Task: estimate the HSE06 on r²SCAN geometries result for an In atom (with a share of the trapped electrons; neighbours O at 2.11, 2.23, 2.27 and 2.30 Å; nearest metal In at 2.82 Å; 4.13 Å from the defect) at interstitial H (charge -1; as a hydroxyl; nearest metals Ga at 2.5 Å, Ga at 2.6 Å, In at 2.7 Å, In at 3.2 Å and Ga at 3.2 Å) in amorphous indium gallium oxide with an atomic In:Ga ratio of 1:2 (remark: such values missed their lab check, which had only other elements; a learned potential made the glass; metals trap two of the electrons, and in HSE06 such forms are almost never as stable as charge +1).
Answer: ¹¹⁵In nuclear quadrupole coupling constant (C_Q) -361 MHz and electric-field-gradient (EFG) asymmetry η 0.52

Q: What does r²SCAN+rVV10 give for the reaction Si-N + H2 → Si-H + H-N of one molecule with one Si-N bond in Hf$_{2}$Si$_{2}$O$_{5}$N$_{2}$ in non-crystalline form (at one 1.68 Å bond picked for a low transition state, with the attacked Si bonded to 2 O and 2 N, and the leaving N to 2 Si and 1 Hf at angles of 121° and 128° to the bond) (remark: barely checked against measurements; a learned potential made the glass; other bonds change too; probably about 0.2 eV too low, to judge by coupled cluster on molecules; the search is unsure in glasses with a metal; includes the molecule's move from another atom, where it may react more easily; the attacked bond doesn't fully break)?
A: The energy barrier relative to the most stable pre-reaction complex at the bond is 1.18 eV.

Q: What does r²SCAN+rVV10 give for the removal of one surface atom as SiF4(g) on F/NH-terminated β-Si$_{3}$N$_{4}$(0001) (6.0 F/nm², 6.0 NH/nm²) after adsorption of 4.0 HF/nm² (periodic surface cell, 1.50 nm² in area) (remark: not checked against measurements; a rebuilt layer, which a real surface needn't reach; an upper bound)?
A: The energy required for removal at the least strongly held site found, any ligands being taken from the surface is 3.60 eV.

Q: What does r²SCAN+rVV10 give for Sc-P co-doped m-HfO$_{2}$ (P21/c), 6.25 cat% Sc and 6.25 cat% P (fully relaxed, single Hf$_{28}$Sc$_{2}$P$_{2}$O$_{64}$ SQS)?
A: The average effective coordination number of Sc is 5.6, the mean bond length of scandium atoms is 2.097 Å, the average effective coordination number of Hf is 6.5, the mean bond length of hafnium atoms is 2.116 Å, the average effective coordination number of P is 4.0 and the mean bond length of phosphorus atoms is 1.555 Å.

Q: What does HSE06 on r²SCAN+rVV10 geometries give for lithium and titanium co-doped zinc blende AlN, 8.33 at.% Li and 16.7 at.% Ti on the cation sublattice (fully relaxed, single Al$_{36}$Ti$_{8}$Li$_{4}$N$_{48}$ SQS) (remark: this method missed its lab check)?
A: The calculated E$_{g}$ (counting any defect levels) is 1.2 eV.

Q: What does HSE06 on r²SCAN geometries give for an In atom (bonded to 5 O; to 6 O without the defect; 2.37 Å from the defect) at an O vacancy with one H 4.1 Å away (charge -1; as H on metal; the missing O was bonded to 2 Ga and 1 Zn; the metals nearest to the vacant site are In at 2.0 Å, In at 2.1 Å, In at 2.4 Å, Ga at 2.8 Å and Ga at 3.5 Å) in am-InGaZnO$_{4}$ (remark: such values missed their lab check, which had only other elements; a learned potential made the glass; it may ionize in a larger cell; metals trap two of the electrons, and in HSE06 such forms are almost never as stable as charge +1)?
A: The ¹¹⁵In nuclear quadrupole coupling constant (C_Q) is -365 MHz.

Task: estimate the r²SCAN ΔSCF on HSE06 geometries result for a Hf atom (bonded to 5 O at 1.94 to 2.12 Å; 2.4 Å from the defect's centre; 1.2 Å into the amorphous HfO2 from the interface) at an O vacancy (charge +2; 1.8 Å into the amorphous HfO2 from the interface) in a stack of HfO$_{2}$ on InGaZnO$_{4}$ (both amorphous) (remark: atoms' shifts narrowly missed their lab check; one small model of the interface; the frozen core made Hf's shifts 21% too large in test molecules).
Answer: ΔBE (Hf 4f, same atom, with defect minus without) 0.56 eV

Task: estimate the TASK on r²SCAN+rVV10 geometries result for an Ag(001) top electrode / P4mm BaTiO$_{3}$(001) / SrO-terminated SrRuO$_{3}$(001) bottom electrode stack under short-circuit conditions (17 cation planes terminated by TiO$_{2}$, cubic perovskite SrRuO$_{3}$ and fcc Ag electrodes strained to the film, abrupt, single domain, P pointing away from the top electrode) (remark: not checked against measurements; sensitive to spin; carriers spilled into the film in r2SCAN+rVV10, so barriers and fields reflect a pinned band edge, not the interface).
Answer: electric field across the film thickness (negative when opposing the polarisation) 0.7 MV/cm

Task: estimate the transition-state theory with Eckart tunneling on r²SCAN-D4//ωB97X-D3(BJ) result for the gas-phase oxidative addition Ir(hfac)(CO) + H$_{2}$O → IrH(hfac)(OH)(CO) (hfac: hexafluoroacetylacetonate) (remark: the same calculation in ωB97M-V missed its lab check on rates; overstated, as the saddle lies below the reactants; may be far slower at low pressure).
Answer: log₁₀[k$_{∞}$(100 °C)/(cm³ molec⁻¹ s⁻¹)] -9.3, log₁₀[k$_{∞}$(200 °C)/(cm³ molec⁻¹ s⁻¹)] -9.2, log₁₀[k$_{∞}$(300 °C)/(cm³ molec⁻¹ s⁻¹)] -9.2 and log₁₀[k$_{∞}$(400 °C)/(cm³ molec⁻¹ s⁻¹)] -9.2

Q: What does r²SCAN give for a Zn atom (bonded to 4 O; 2.42 Å from the defect) at interstitial H (charge -1; as a hydroxyl; nearest metals Zn at 2.3 Å, Zn at 2.4 Å, Zn at 2.5 Å, Zn at 2.5 Å and Zn at 2.5 Å) in amorphous indium zinc oxide with an atomic In:Zn ratio of 1:3 (remark: such values missed their lab check; a learned potential made the glass; it may ionize in a larger cell; metals trap two of the electrons, and in HSE06 such forms are almost never as stable as charge +1)?
A: The ⁶⁷Zn quadrupolar coupling constant C_Q is 17.2 MHz and the electric-field-gradient (EFG) asymmetry η is 0.78.

Task: estimate the binary-encounter-Bethe (BEB) theory on G0W0 levels//ωB97X-D3(BJ) result for gaseous SiCl3(OCH2CF3) (name: trichloro(2,2,2-trifluoroethoxy)silane) (remark: not checked against measurements).
Answer: total electron-impact ionization cross section at 15 eV 1.25 Å², total electron-impact ionization cross section at 20 eV 5.07 Å², total electron-impact ionization cross section at 30 eV 11.6 Å², total electron-impact ionization cross section at 50 eV 18.0 Å², total electron-impact ionization cross section at 70 eV 19.9 Å² and total electron-impact ionization cross section at 100 eV 20.0 Å²

Q: What does ωB97M-V/C-PCM//B3LYP-D4 give for the aqueous cleavage of the Si-O bond of Si(OSiH3)F2-OSiH3 (a cluster model of SiO2) by HF2⁻ (2 further explicit waters, etchant at 1 mol/L, associative path) (remark: this method missed its lab check)?
A: The maximum Gibbs energy rise from the reactants or any minimum to a later transition state at 25 °C is 33.7 kJ mol⁻¹ and the log₁₀(k$_{TST}$/s⁻¹) per bond (25 °C, [etchant] = 1 M) is 6.9.